| formula | space group | case | theory | remark | result |
|---|---|---|---|---|---|
| yttrium antimonide (Y₅Sb₃) | P6₃/mcm | - | DFT (PBEsol) | - | average volume per atom 26.5 Å³/atom |
| magnesium cadmium tin oxide (MgCdSn₂O₆) | R3 | (112̄0)-plane biaxial strain: +1.5% | SevenNet-l3i5+D3(BJ) (machine-learned potential) | - | E_strained − E_unstrained 3.666 meV per atom; average in-plane normal stress (+ tensile, − compressive) 3.115 GPa |
| In3GaTe2Se2 | P3m1 | +2.4% biaxial strain in the (0001) plane, other dimensions held | r2SCAN+D3(BJ) | - | theoretical band gap 0.40 eV |
| willemite-II Si₃N₄ | - | (001)-plane biaxial strain: +2% | r2SCAN+rVV10 | doubtful | harmonic mean of the directional hole effective masses 1.337 m₀ |
| rock-salt GeC | - | - | DFT-LDA | doubtful: it includes the strain energy of another functional's geometry | structural energy difference relative to the P63/mmc form 268.4 meV per atom |
| Ge2SnMgO4 | P4mm | at 1.5 GPa | HSE06@PBE | - | theoretical direct gap Eg,dir 2.668 eV |
| Cs₂Pb₂Cl₃Br₃ | Pmmm | +2.4% [010] uniaxial strain | SevenNet-0 (machine-learned potential) | - | E_strained − E_unstrained 2.795 meV per atom; uniaxial stress σ (positive in tension) 0.894 GPa |
| GeBiSbTe₄ | R3m | applied [11̄00]–[112̄0] shear of +4.5% | rev-vdW-DF2 | - | E_strained − E_unstrained 5.575 meV per atom; tangential stress 1.236 GPa |